Simulation summary

1. In-doped layered hexagonal Al₀.₇₅Sc₀.₂₅N (8.33% of cation sites, layers held flat), no applied stress, one SQS realization with cell contents Al₃₂Sc₁₂In₄N₄₈: DFT (PBEsol) (remark: not checked against measurements) cell parameter a 3.437 Å, unit-cell edge c 4.314 Å
2. amorphous InGaZnO4 of low density (5.24 g/cm³), metal with the most spin at an O vacancy (charge +1): LAK on r²SCAN geometries (remark: not checked against measurements; a learned potential made the glass; the isotropic part lacks core polarization; such forms are almost never the stable ones; some sites aren't minima in HSE06) isotropic ⁶⁹Ga hyperfine coupling (mean over 21 sites where that is Ga) 1922 MHz, isotropic ⁶⁹Ga hyperfine coupling (lowest of 21 sites where that is Ga) 842 MHz, isotropic ⁶⁹Ga hyperfine coupling (highest of 21 sites where that is Ga) 3525 MHz, scatter (1σ) of the isotropic ⁶⁹Ga hyperfine coupling (over 21 sites where that is Ga) 733 MHz